DFT results

Q: What does DFT (r2SCAN) give for HfO2: polar orthorhombic HfO2 with 3 O removed, in charge state +2, structure 7b65ba?
A: The ΔE vs. initial structure is -0.40 eV.

Q: What does PBEsol give for Si: the Si(001) surface with 1 C and 2 O added, structure 3de8dd?
A: The ΔE vs. initial structure is -1.89 eV.

Task: estimate the DFT (r2SCAN) result for Ge: germanium with 1 F and 1 Ge added, in charge state +1, structure 341dff.
Answer: ΔE vs. initial structure -1.65 eV

Task: estimate the PBEsol result for In2O3: In2O3 with 3 O and 1 H added, in charge state −1, structure 094b22.
Answer: ΔE vs. initial structure -0.23 eV

Task: estimate the PBEsol result for Al2O3: the α-Al2O3(0001) surface with 1 F, 1 O and 1 H added, structure 3c0745.
Answer: ΔE vs. initial structure -1.18 eV

Q: What does DFT (r2SCAN) give for Ru: the Ru(0001) surface with 4 N added, structure 0aeb0f?
A: The ΔE vs. initial structure is -0.91 eV.

Task: estimate the PBEsol result for MgO: MgO with 2 B and 1 H added, and 3 Mg removed, in charge state −2, structure e79d63.
Answer: ΔE vs. initial structure 0.52 eV

Q: What does PBEsol give for GaN: the GaN(10−10) surface with 1 Mg and 1 O added, structure db3e25?
A: The ΔE vs. initial structure is -1.36 eV.

Task: estimate the PBEsol result for MoS2: monolayer MoS2 with 3 H added and 1 S removed, structure 1e426b.
Answer: ΔE vs. initial structure -1.46 eV

Q: What does PBEsol give for ZrO2: monoclinic ZrO2 with 1 C, 1 N and 1 H added, and 1 O removed, structure bd27b2?
A: The ΔE vs. initial structure is -1.81 eV.